First-principles data

With DFT-r2SCAN, we obtain for tetragonal Mg3Ge2 (P4_32_12) a resistivity times mean free path along worst axis of 34.2 ×10⁻¹⁶ Ω m².

With r2SCAN shifted to the HSE06 gap, we obtain for tetragonal GaAg2BS4 (I-4) a refractive index at long wavelengths of 2.51, an electronic permittivity of 6.31, a refractive index at 589 nm of 2.65, a birefringence at long wavelengths of 0.068, a birefringence at 589 nm of 0.071 and a Abbe number of 13.